Mn<sub>4</sub>MoTi (F-43m, no. 216), Cd<sub>Mn</sub>, 1 in 16 / DFT-LDA / density of states within about 0.4 eV of the Fermi level 1.374 states/eV per atom
Nb<sub>6</sub>CN<sub>5</sub> (P-6m2, no. 187) / r2SCAN+SOC / density of states within about 0.4 eV of the Fermi level 0.284 states/eV per atom
Sb<sub>3</sub>Te<sub>4</sub> (Cmmm, no. 65) / AM05 / density of states within about 0.4 eV of the Fermi level 0.385 states/eV per atom
AlVAc<sub>2</sub>O<sub>6</sub> (Fm-3m, no. 225), Pb<sub>Al</sub>, 1 in 4 / DFT (PBEsol) (remark: doubtful: the cell isn't fully relaxed) / density of states within about 0.4 eV of the Fermi level 0.349 states/eV per atom / spin polarisation near the Fermi level 89.41 % / net spin moment of the cell 8.592 μB / largest spin moment on one atom 1.793 μB